Simulation summary

HSE06 on r2SCAN+rVV10 geometries gives an antiparallel bilayer of CdI2-type PbBr2 with AbC AcB stacking (sites lettered from the bottom, anions in capitals) (remark: not checked against measurements) a V_top − V_bottom (mean electrostatic potential at each layer's atoms) of -34.9 mV. HSE06 ΔSCF predicts that a Si atom (bonded to 1 H at 1.47 Å and 3 Si at 2.32 to 2.33 Å; bonded to the added H; 2.1 Å into the Si from the interface) at a Si vacancy with added 4 H (charge 0; 3.4 Å into the Si from the interface) in a stack of SiO2/Si(001) (model 3) (remark: atoms' shifts narrowly missed their lab check; one small model of the interface; the frozen core made Si's shifts 12% too large in test molecules) has a Si 2p BE shift (zero at the mean line inside defect-free Si) of -0.19 eV. harmonic transition-state theory on r2SCAN+rVV10//rev-vdW-DF2 gives HCO(ads) → CH(ads) + O(ads) on Mo3Si(110) (Si termination, Si precoverage 17.7 nm⁻²) (1.35 nm² cell) (remark: the same calculation in rev-vdW-DF2 missed its lab check on clean surfaces' barriers; the surface itself rearranges; the search may have missed a lower arrangement of the layer) a log10 of the forward rate constant in s⁻¹ at 200 °C of 8.4, a log10 of the forward rate constant in s⁻¹ at 300 °C of 9.2 and a log10 of the forward rate constant in s⁻¹ at 400 °C of 9.8. optB88-vdW//rev-vdW-DF2 predicts that the decomposition of surface-bound CH3CH2OH to surface-bound CH3CHOH and H on Mo(110) with 2.7 coadsorbed CH2CHCH2 per nm² (1.12 nm² cell) (remark: the same calculation in rev-vdW-DF2 missed its lab check on clean surfaces' barriers; any barrier to entering the layer is left out) has an ETS relative to the gas-phase reactant of 0.00 eV. DD-PBE0 predicts that H interstitial in amorphous Sn-Zn-O (Sn:Zn = 1:2) (mean over sites) (remark: a learned potential made the glass; not checked against measurements; some of its traps are shallow in r2SCAN, and may ionise in a larger cell) has an Ec − ε(+/-) of -0.17 eV, a (+1/-1) charge transition level below the conduction band minimum, after any downhill hop in each charge state of -0.20 eV and a thermodynamic transition level (+1/-1) below EC (only the hydride considered at q = -1) of -0.50 eV. rev-vdW-DF2 gives an ordered monolayer of the thiol C11H22S (R-SH → RS* + ½ H2, R = undec-10-enyl) on bare (111)-oriented rhodium surface (4.02 molecules per nm², 1 per cell) (remark: this kind of calculation missed its lab check; such changes were mostly too negative) a WF shift vs. uncoated substrate of -1.33 eV. r2SCAN+rVV10 gives isolated Ca atom on free-standing monolayer octahedral (1T) PtSe2 with one Pt site vacant (remark: this method missed its lab check; the atom pulls one of the sheet's from its place) a ΔETS for atom permeation, referenced to the gas-phase atom of -3.77 eV, an energy change on moving one Ca atom from the bulk to the transition state for crossing the sheet of -1.54 eV and a saddle-point energy for permeation through the sheet, relative to an adatom on the pristine sheet of -0.87 eV. r2SCAN gives an O atom (bonded to 3 In; 3.98 Å from the defect) at an O vacancy holding one H (charge +1; as H on metal; the missing O was bonded to 3 In and 1 Zn; nearest metals In at 2.2 Å, In at 2.3 Å, Zn at 2.7 Å, In at 2.7 Å and Zn at 3.6 Å) in amorphous indium gallium zinc oxide with an atomic ratio of In:Ga:Zn = 10:1:1 (remark: such values missed their lab check; a learned potential made the glass) a ¹⁷O C_Q of 4.59 MHz and a quadrupolar asymmetry parameter ηQ of 0.61. HSE06 on r2SCAN geometries gives an In atom (with a share of the trapped electrons; neighbours O at 2.11, 2.17, 2.20 and 2.31 Å; nearest metal Ga at 2.64 Å; 1.86 Å from the defect) at an O vacancy with one H 2.9 Å away (charge -1; as H on metal; the missing O was bonded to 1 In, 1 Ga and 2 Zn; the metals nearest to the vacant site are Ga at 1.7 Å, In at 1.9 Å, Zn at 2.2 Å, Zn at 2.3 Å and In at 3.6 Å) in amorphous In-Ga-Zn oxide (In:Ga:Zn = 3:2:1) (remark: such values missed their lab check, which had only other elements; a learned potential made the glass; it may ionize in a larger cell; metals trap two of the electrons, and in HSE06 such forms are almost never as stable as charge +1) a ¹¹⁵In C_Q of -220 MHz and a quadrupolar asymmetry parameter ηQ of 0.73. PBEsol on HSE06 geometries gives Pt substituting for Zr (PtZr) in baddeleyite (zirconia) (charge +2, spin 1, about C1 symmetry) (remark: a lower, rearranged state exists) a spin population summed over all O atoms of 1.42 electrons, a spin population summed over all Pt atoms of 0.59 electrons and a spin population summed over all Zr atoms of 0.00 electrons. r2SCAN + T-matrix and Boltzmann transport gives Cr substituting for Al (CrAl) in aluminum nitride (neutral, 3 unpaired electrons, 1e20 defects/cm³) (remark: this method missed its lab check; leaves out scattering by the defect's spin or reorientation) a mean phonon-defect scattering rate at 2 THz (mass perturbation only) of 0.11 ns⁻¹, a mean phonon-defect scattering rate at 3 THz (mass perturbation only) of 0.63 ns⁻¹, a mean phonon-defect scattering rate at 4 THz (mass perturbation only) of 2.6 ns⁻¹, a mean phonon-defect scattering rate at 6 THz (mass perturbation only) of 35 ns⁻¹, a mean phonon-defect scattering rate at 8 THz (mass perturbation only) of 49 ns⁻¹ and a mean phonon-defect scattering rate at 12 THz (mass perturbation only) of 37 ns⁻¹. r2SCAN+rVV10 gives EtOH adsorbed on bare 4H-SiC(11-20) (coverage 0.93 per nm², intact) (remark: this method missed its lab check; at best metastable, as a reacted form is lower in r2SCAN+rVV10) an adsorption energy, defined as E(adsorbate/surface) − E(surface) − E(free adsorbate) of -1.85 eV. HISS gives C substituting for Si close to the interface between SiO2 and 4H-SiC(11-20) (4.8 Å into the amorphous SiO2 from interface 2, at a site bonded to 4 O) (remark: one site in one model; shallow levels aren't counted) an energetically favored charge state across the whole 4H-SiC bandgap of 0.00 e. HSE06 ΔSCF on r2SCAN geometries gives a Ga atom (neighbours O at 1.85, 1.86 and 1.87 Å; H at 1.55 Å; nearest metal Ga at 3.04 Å; 1.55 Å from the defect) at an O vacancy holding one H (charge +1; as H on metal; the missing O was bonded to 3 Ga; nearest metals Ga at 1.9 Å, Ga at 2.1 Å, Ga at 2.4 Å, Ga at 3.4 Å and Ga at 3.6 Å) in non-crystalline In-Ga oxide of metal composition In:Ga = 1:5 (remark: not checked against measurements; a learned potential made the glass; includes a lasting rearrangement of the glass; without the cell's charged background, about 0.2 eV higher per unit of positive charge) a Ga 2p core-level binding energy shift relative to the Ga average in the defect-free film of -0.38 eV. r2SCAN+rVV10//rev-vdW-DF2 predicts that CH3F(ads) on Ni2Al3(10-11) with Al termination (remark: the same calculation in rev-vdW-DF2 missed its lab check on binding energies) has an adsorption free energy in the harmonic approximation at 200 °C and 10 Pa of 0.59 eV, an adsorption free energy in the harmonic approximation at 300 °C and 10 Pa of 0.80 eV and an adsorption free energy in the harmonic approximation at 400 °C and 10 Pa of 0.99 eV. RPBE//r2SCAN+rVV10 gives the reaction Hf* + 4 F* + 2 Ga(NMe2)3(g) → Hf vacancy + HfF2(NMe2)2(g) + 2 GaF(NMe2)2(g) at a top Hf atom (originally bonded to 6 F) on amorphous HfOF2 (1.39 nm² cell) (remark: r2SCAN+rVV10 missed its lab check on which materials etch; one site of one small amorphous model) a ΔE_overall per atom removed of 1.38 eV. HISS gives a Ga dangling bond with three N back-bonds plus an added O atom near the interface between Si3N4 and the polar faces of GaN (0.6 Å into the GaN from interface 1, the Ga face, (0001), of GaN against Si3N4) (remark: one site in one model; the defect moves or rebonds away from this site; the site was built around H, so may be tight; a lower structure may be missing; the passivant also bonds to other atoms; not checked against measurements) a binding energy Eb referenced to an isolated O atom, positive for a bound state, with the defect charge unchanged at -1 of 7.28 eV and an energy gain on capture of a neutral O atom from vacuum (Fermi level at the GaN conduction-band minimum, positive if exothermic) of 7.28 eV. r2SCAN gives C on O's site next to a vacancy of O in monoclinic HfO2 (space group P21/c) (on the O site with 4 Hf neighbours at a mean 2.20 Å and the O site with 3 Hf neighbours at a mean 2.08 Å, net spin 1 μB at charge +3 and 0 μB at charge +2, in a metastable form at charge +3) (remark: it has rearranged away from the named sites; one charge is never the lowest (negative U); the host also self-traps holes; such barriers missed their lab check, and real ones can be far lower) a classical activation energy for hole capture at charge +2, from the CC diagram of 0.02 eV and an Eb (Marcus), hole capture, q = +2 of 0.02 eV. r2SCAN+rVV10 predicts that (Si, Sn) co-doped monoclinic ZrO2 (P21/c) with 6.25% Si and 6.25% Sn on the cation sites (stress-free, one quasi-random Zr28Si2Sn2O64 cell) (remark: the monoclinic phase is strongly distorted; a more distorted form of the stress-free monoclinic phase is lower) has a mean bond length around Sn of 2.090 Å. r2SCAN+rVV10 predicts that CH3CH2SH(ads) on the clean (100) face of TiC (coverage 0.82 per nm², intact) (remark: at best metastable, as a reacted form is lower in r2SCAN+rVV10) has a Bader charge on the adsorbate (net, positive for electron loss) of 0.00 e and a work function change upon adsorption of -0.57 eV. LAK on r2SCAN geometries predicts that an O atom (bonded to 3 In; 2.76 Å from the defect) at an O vacancy (charge 0; the missing O was bonded to 1 In and 2 Ga; nearest metals In at 1.4 Å, Ga at 1.8 Å, Ga at 2.3 Å, In at 3.5 Å and In at 3.5 Å) in amorphous In-Ga-Zn oxide (In:Ga:Zn = 3:1:1) (remark: such values missed their lab check; a learned potential made the glass; it may ionize in a larger cell) has a ¹⁷O C_Q of 3.86 MHz. rev-vdW-DF2 predicts that the reaction CH2CCH2* → CH2CCH* + H* on Hf/N-terminated HfN(100) has a stretched C-H bond length in the TS geometry (bond breaking) of 1.57 Å, a ν‡ (magnitude of the imaginary frequency, fixed slab) of 823 1/cm, a q_Bader(ads) at the TS of -1.16 e and a zero-point energy correction to the forward activation energy of -0.17 eV. r2SCAN gives an O atom (bonded to 4 In; 3.45 Å from the defect) at an O vacancy (charge 0; the missing O was bonded to 3 In; nearest metals In at 1.6 Å, In at 2.2 Å, In at 2.6 Å, In at 2.8 Å and Ga at 3.0 Å) in non-crystalline In-Ga oxide of metal composition In:Ga = 3:1 (remark: not checked against measurements; a learned potential made the glass; with the core hole its sign may differ) an initial-state O 1s core-level binding energy shift relative to the O average in the defect-free film of 0.36 eV and an initial-state O 1s core-level binding energy shift relative to the same atom in the defect-free structure of 0.09 eV. r2SCAN with HSE06 band edges gives Sc substituting for B (ScB) in Al7BN8 (space group Cm) (an ordered alloy) (remark: a further charge may be stable) a sole stable charge state of 0.00 e. G0W0@ωB97X-D3(BJ)//ωB97X-D3(BJ) gives gaseous Pt(OH)(dmap) (name: (1-dimethylamino-2-propoxo)(hydroxo)platinum) (remark: not checked against measurements) an IE of occupied level 19, numbered from the top with degenerate levels merged of 17.5 eV, an IE of occupied level 20, numbered from the top with degenerate levels merged of 19.3 eV, an IE of occupied level 21, numbered from the top with degenerate levels merged of 21.0 eV, an IE of occupied level 22, numbered from the top with degenerate levels merged of 23.1 eV, an IE of occupied level 23, numbered from the top with degenerate levels merged of 23.9 eV and an IE of occupied level 24, numbered from the top with degenerate levels merged of 24.5 eV. HSE06 predicts that near-interfacial O_i defect in an a-HfO2/a-InGaZn4O7 stack (0.1 Å into the amorphous InGaZn4O7 from interface 2, bonded to 2 O at charge +2, bonded to 1 Ga + 1 Hf + 1 Zn at charge -2) (remark: one site in one model; a metastable level; the glass itself may hold the carrier; this method missed its lab check) has an ε(0/-1) − E_VBM, a-InGaZn4O7 of 2.32 eV, a (0/-1) charge transition level below the CBM of amorphous InGaZn4O7 of 0.15 eV, an ε(0/-1) − E_VBM, a-HfO2 of 2.34 eV and a (0/-1) charge transition level below the CBM of amorphous HfO2 of 3.21 eV. PBEsol ΔSCF on r2SCAN+rVV10 geometries gives a C atom (in C6H14NSi; bonded to H, N and 2 C; one of 2 alike) of reacted SiH3(NiPr2) (split into C6H14NSi (on Pt) and 3 × H (on Pt)) on bare (111)-oriented platinum surface (coverage 0.94 per nm²) (remark: its lab check passed, but had no case like this; other products may be lower; a charge-transfer final state, so the main line may lie higher) a BE(C 1s) relative to the Fermi edge with single-line experimental calibration of 285.65 eV. DD-PBE0 on HSE06 geometries predicts that Sn substituting for La (SnLa) in hexagonal lanthanum oxide (space group P-3m1) (charge -2, spin 1/2, about C1 symmetry, nucleus: O with 1 Sn at 2.31 Å and 3 La at 2.31 to 2.45 Å, 2.31 Å from the atom with the most spin, mean of 2 alike) (remark: this charge is never the stable one) has an isotropic ¹⁷O hyperfine constant A_iso of -20.2 MHz, a ¹⁷O dipolar hyperfine coupling T (A∥ = a_iso + 2T) of -9.67 MHz, a ¹⁷O NQCC of -1.76 MHz and a local spin population from Voronoi analysis of 0.081 electrons. r2SCAN on r2SCAN+rVV10 geometries gives 2H-WSe2 (space group P63/mmc) with S replacing 2.08% of the Se atoms (6.7×10²⁰ cm⁻³) (bulk layered crystal, periodic array of neutral dopants, at the undoped r2SCAN+rVV10 lattice, no spin-orbit coupling) (remark: not checked against measurements) a ratio of free-carrier concentration in the host bands to dopant concentration of 0.00. ωB97M-V/C-PCM//B3LYP-D4 predicts that Si nitride Si-N scission by HF (SiF3-NHSiH3 cluster, aqueous phase) (4 further explicit waters, etchant at 1 mol/L, an alternative to the lowest path found, associative path) (remark: this method missed its lab check; ωB97M-V's Si-N barriers are far below those from measured etch rates) has a largest free energy barrier at 25 °C measured from the reactants or any preceding minimum of 55.0 kJ/mol. HSE06 on r2SCAN geometries gives an In atom (bonded to 6 O and 1 H; to 6 O without the defect; 2.02 Å from the defect) at interstitial H (charge -1; as H on metal; nearest metals Ga at 1.5 Å, In at 2.0 Å, In at 2.8 Å, Ga at 3.1 Å and In at 3.5 Å) in non-crystalline In-Ga oxide of metal composition In:Ga = 1:1 (remark: such values missed their lab check, which had only other elements; a learned potential made the glass; usually not the lowest form at this charge) a ¹¹⁵In C_Q of 204 MHz. RPBE//rev-vdW-DF2 predicts that RuF5(ads) on RuAl(100) (Al-term., 2.8 CH3CH(CH2)CH3/nm² preadsorbed) (1.07 nm² cell) (remark: the same calculation in rev-vdW-DF2 missed its lab check on clean surfaces; it may split as it lands) has an energy of adsorption (negative = exothermic) of -6.73 eV and an adsorption energy penalty vs. the clean surface (positive = weaker binding) of 1.04 eV.